DFT results

Si diffusion along the Σ5(210)[001] symmetric tilt GB in bcc W | PBEsol (remark: the same calculation in r2SCAN missed its lab check; may depend on the cell's width) | E<sub>m</sub> of the substitutional Si–W vacancy pair along [001]: 2.17 eV | E<sub>m</sub> of the substitutional Si–W vacancy pair along [1-20]: 3.35 eV | E<sub>m</sub> of the Si interstitial/interstitialcy along [001]: 1.32 eV